First-principles data

Within PET-OMat-S (machine-learned potential), AlInAg2Sc4 (#166) is found to have a bulk modulus B of 75 GPa.